hydrogen interstitial defect in a-Ga-Zn-O, Ga/Zn = 1/1, N = 162 atoms, sample 2
functional: r2SCAN + transition-state theory
remark: a learned potential made the glass; not checked against measurements
isotope ratio of diffusion coefficients DH/DD at T = 100 °C: 2.3

interstitial H in amorphous In-Ga-Zn oxide (In:Ga:Zn = 2:1:2), 161-atom sample no. 7
functional: r2SCAN + transition-state theory
remark: a learned potential made the glass; not checked against measurements
isotope ratio of diffusion coefficients DH/DD at T = 100 °C: 1.9

interstitial H in amorphous In-Ga-Zn oxide (In:Ga:Zn = 4:1:1), 174-atom sample no. 2
functional: r2SCAN + transition-state theory
remark: a learned potential made the glass; not checked against measurements
isotope ratio of diffusion coefficients DH/DD at T = 100 °C: 3.0
isotope ratio of diffusion coefficients DH/DD at T = 200 °C: 2.3